sphalerite-type GaN with Mg and Mo occupying 25% and 8.33% of the cation sublattice, respectively, no applied stress, one SQS realization with cell contents Ga$_{32}$Mg$_{12}$Mo$_4$N$_{48}$ by r2SCAN+rVV10 -> effective number of nearest neighbors of N 3.8, mean bond distance of N to its bonded neighbours 1.960 Å
layered hexagonal (held flat) AlN with Mg on 6.25% of the cation sites and W on 2.08% of the cation sites, stress-free, one quasi-random Al44Mg3WN48 cell by r2SCAN+rVV10 -> effective number of nearest neighbors of N 4.6, mean bond distance of N to its bonded neighbours 1.953 Å
polar orthorhombic Hf$_{0.5}$Zr$_{0.5}$O$_2$ (Pca2₁) with N on 3.12% of anion sites, charge-compensated by vacancies on 1.56% of O sites, (111) epitaxial film, 0% biaxial strain, alloy modeled by one Hf$_{16}$Zr$_{16}$O$_{61}$N$_2$ SQS by r2SCAN+rVV10 -> effective number of nearest neighbors of N 3.8, mean bond distance of N to its bonded neighbours 2.131 Å
rock salt-type GaN:Sr,Ti (4.17% Sr, 4.17% Ti, relative to all cations), no applied stress, one SQS realization with cell contents Ga$_{44}$Sr$_2$Ti$_2$N$_{48}$ by r2SCAN+rVV10 -> effective number of nearest neighbors of N 5.7, mean bond distance of N to its bonded neighbours 2.112 Å